Computed values

Crystal & Symmetry & System & Theory & Remark & Highest phonon wavenumber at q = 0 (without LO–TO splitting) [cm^-1] \\
\hline
ThCa$_2$S$_4$ & Cmmm & - & r2SCAN+D3(BJ)-ATM & without LO-TO splitting & 288 \\
GaInPAs & Pmm2 & - & GFN1-xTB (tight binding) & without LO-TO splitting & 351 \\
AgCs$_5$Cl$_4$ & I4/mmm & - & r²SCAN & without LO-TO splitting & 135 \\
In$_2$ZnLaAg & I-4m2 & - & PBEsol & without LO-TO splitting & 182 \\
RuGa2 & Fddd & - & r²SCAN & without LO-TO splitting & 292 \\
MgP$_4$ & P2$_1$/c & at 10 GPa & PBEsol & without LO-TO splitting & 518 \\
Sn$_2$CuNiCo & P3m1 & - & PBEsol & without LO-TO splitting & 272 \\
Ti$_5$NbC$_6$ & P-3m1 & ε_[0001] = +3%, uniaxial & PET-MAD-S 1.6 (machine-learned potential) & without LO-TO splitting & 690 \\